| Compound | Symmetry | Case | Functional | Result | expt. |
|---|---|---|---|---|---|
| rock-salt CaS | Fm-3m | at 2 GPa | GW (G0W0 from LDA) | computed energy band gap 4.1 eV | CaS (Fm-3m) at ambient pressure: band gap 4.4 eV (indirect) |
| NaNi2BiO4 | P4/nmm | - | PBE+U | magnetization M 0.0 μ_B/atom | - |